Computed values

AgPSe4 (space group P-1) by r2SCAN+rVV10 -> me* at 4° from c 0.43 m₀, electron effective mass at 19° from the normal to the bc plane 1.6 m₀, effective electron mass along a direction 19° from [010] 4.2 m₀